Calculated properties

Gd$_2$C$_2$BrCl (Cm, no. 8) was studied in r2SCAN+rVV10, where its exfoliation energy equals 14.1 meV/Å², its energy of exfoliation equals 31 meV atom⁻¹, its single-layer electronic density of states at the Fermi energy equals 0.27 per eV per atom, its monolayer band overlap equals 0.46 eV and its ΔV$_{vac}$ across the monolayer equals 0.02 eV. CeNa2I6 (R-3) was studied in r2SCAN+rVV10, where its exfoliation energy equals 11.0 meV/Å², its energy of exfoliation equals 63 meV atom⁻¹ and its IE (monolayer) equals 7.03 eV.